First-principles data

CoZn2O3 (space group Cmc21), alternating spin-up and spin-down (001) planes / PBE / crystallographic density D_x: 5.384 g/cc / avg. NN distance r_NN: 1.980 angstrom
InCu3O2 (space group Pmma), at p = 4 GPa / r2SCAN / density of states within about 0.4 eV of the Fermi energy: 0.129 states/eV per atom
Rb2VNbO6 (space group Fm-3m) / PET-OMAD-S (machine-learned potential) / B_0: 177 GPa
B2 CoFe / PBE / length of lattice vector a: 2.842 angstrom / crystallographic density D_x: 8.307 g/cc / avg. NN distance r_NN: 2.461 angstrom; vs lab value: a = 2.86 Å (wairauite), density 8.2 g/cm³ (wairauite)
W8CoNiSi2 (space group P422) / PBEsol / length of lattice vector a: 5.906 angstrom / lattice parameter c: 4.834 angstrom / crystallographic density D_x: 16.19 g/cc / avg. NN distance r_NN: 2.480 angstrom
lonsdaleite-type Sn / GFN1-xTB (tight binding) / lowest zone-center optical phonon frequency (negative if imaginary): 22.30 cm-1
AgAu3InBi (space group P-6m2) / PBEsol (remark: doubtful: it includes the strain energy of another functional's geometry) / heat of formation: 0.06 eV per atom
NbMo3 (space group Cmmm), uniaxially strained by -2% along [010] / SCAN / density of states within about 0.2 eV of the Fermi energy: 0.480 states/eV per atom / average v_F: 7.443 10⁵ m/s